## tetragonal ScSn₂ (No. 141)
DFT (r2SCAN) results
percent expansion of the a axis for 1% volume expansion: 0.25
percent change in lattice parameter c per 1% change in volume: 0.50

## rhombohedral ZnPtF₆ (No. 148)
DFT (r2SCAN) results
percent expansion of the a axis for 1% volume expansion: 0.51
percent change in lattice parameter c per 1% change in volume: -0.02